Calculated properties

## Ir2CoScB2 [Cccm, No. 66], ε_biax = +2% in the (010) plane
HSE06 results
E(ε) − E(0): 13.74 meV per atom
mean in-plane normal stress in the tension-positive convention: 8.985 GPa

## ordered Sr1.5Ca0.5SnO4 [Pm, No. 6]
HSE06 results
calculated band gap: 4.3 eV

## IrTi2Si2 [P4/mbm, No. 127]
LDA results
remark: doubtful: it includes the strain energy of another functional's geometry
ΔHf: -1.0 eV per atom

## ordered Ta1.5Nb0.5Ni [Amm2, No. 38]
r2SCAN results
ΔHf: -0.1 eV per atom